Task: estimate the LAK on r2SCAN geometries result for an O atom (bonded to 2 In, 1 Ga and 1 Zn at 1.91 to 2.35 Å) in reduced-density amorphous InGaZnO4 (ρ = 5.24 g cm⁻³) (non-defective cell, melt-quench realization 2) (remark: such values missed their lab check; a learned potential made the glass).
Answer: ¹⁷O NMR quadrupolar coupling parameter C_Q 3.30 MHz